When the (10-10) surface of MoNiP2 in P63/mmc (ending in P over MoNi) is calculated with r2SCAN, the direction-averaged surface stress (tensile positive) is 1.4 N/m.

When a (101) slab of rutile MnF2 in P4_2/mnm (outermost layer F, subsurface Mn) is calculated with r²SCAN+U, the Mn magnetic moment (topmost sites, within atomic spheres) is 4.12 Bohr magnetons.

We ran r²SCAN with HSE06 band edges on hydrogen in an interstitial position in Ag2O3 in Fdd2 and found that its (+/0) donor level above the valence band is 1.68 eV and its (+/0) donor level below the conduction band is 0.07 eV.

When the (010) surface of MgTa2S4 in Imm2 (ending in half a plane of Mg over 2 S) is calculated with r2SCAN, the surface formation energy is 0.77 J m-2.

We ran r2SCAN on Mg8ZnN6 in P63/mcm and found that its E_f is -0.79 eV per atom.

We ran r²SCAN+rVV10 with HSE06 band edges on Sr on Ag's site in AgMgGaSe3 in Cm and found that its (+/0) donor level above the valence band is 1.27 eV and its (+/0) donor level below the conduction band is 0.03 eV.

When the (100) surface of TbOsGa3 in Pm-3m (ending in 4 Ga over TbOs2) is calculated with r2SCAN, the work function φ is 3.82 eV.

We ran HSE06 on a (011) slab of LiYW2O8 in P2/c (outermost layer O, subsurface half a layer of Li2O2 and W, from the bulk band edges) and found that its ionization potential (IP) is 8.76 eV.